HSE06 (partly with r2SCAN force constants) + T-matrix and Boltzmann transport run on 3C-CSi (F-43m), Sc incorporated on the C sublattice, charge state +1, Sc relaxed off-center, resembling an interstitial–vacancy pair, free-carrier scattering neglected (remark: the same calculation in r2SCAN missed its lab check on dopants that give free carriers; the defect's scattering is probably a little low; may not be converged in the phonon mesh; from a small supercell, whose images affect the defect strongly) finished: lattice thermal conductivity at 300 K for a defect concentration of 1 × 10¹⁷ cm⁻³ = 538 W/m·K, lattice thermal conductivity at 300 K for a defect concentration of 1 × 10¹⁸ cm⁻³ = 516 W/m·K, κL at 300 K with 1 × 10¹⁹ defects/cm³ = 394 W/m·K, κph (T = 300 K, N_def = 1 × 10²⁰ cm⁻³) = 200 W/m·K
r2SCAN + T-matrix and Boltzmann transport run on wurtzite AlN (P63mc), Ba incorporated on the Al sublattice, charge state -1, free-carrier scattering neglected, defect concentration 1 × 10²⁰ cm⁻³, directionally averaged (remark: this method missed its lab check on dopants that give free carriers) finished: phonon thermal conductivity at 300 K with the defect's mass mismatch but unchanged force constants = 133 W/m·K
HSE06 (partly with r2SCAN force constants) + T-matrix and Boltzmann transport run on GaInO4Zn (R3m), N incorporated on the O sublattice, direction-averaged, ordered crystal model, O site in a 3 Ga/1 Zn coordination shell, defect charge q = -1, N_def = 1×10^20 cm^-3, phonon-electron scattering omitted (remark: the same calculation in r2SCAN missed its lab check on dopants that give free carriers; the defect's scattering is probably a little low; the real, disordered material conducts heat much less well) finished: lattice thermal conductivity (T = 300 K, boundary mean free path Λb = 20 nm) = 5.69 W/m·K, lattice thermal conductivity (T = 300 K, boundary mean free path Λb = 100 nm) = 10.3 W/m·K, lattice thermal conductivity (T = 300 K, boundary mean free path Λb = 1000 nm) = 17.4 W/m·K
PBEsol (partly with r2SCAN force constants) + T-matrix and Boltzmann transport run on zinc-blende GeSi, Hf incorporated on the Si sublattice, ordered structure, neutral charge state, defect concentration 1×10²⁰ cm⁻³ (remark: the same calculation in r2SCAN missed its lab check; from a small supercell, whose images affect the defect strongly; the real, disordered material conducts heat much less well) finished: phonon thermal conductivity at 300 K with the defect's mass mismatch but unchanged force constants = 41.7 W/m·K, κ_lat at 300 K with the defect modeled as a pure force-constant perturbation = 34.1 W/m·K
HSE06 (partly with r2SCAN force constants) + T-matrix and Boltzmann transport run on corundum (Al2O3), Sn incorporated on the Al sublattice, defects of charge -1 at 1 × 10²⁰ cm⁻³, no scattering by free electrons or holes (remark: the same calculation in r2SCAN missed its lab check on dopants that give free carriers; the defect's scattering is probably a little low; may not be converged in the phonon mesh) finished: in-plane (⊥ c) lattice thermal conductivity at 300 K = 25.0 W/m·K, lattice thermal conductivity along the c axis at 300 K = 25.9 W/m·K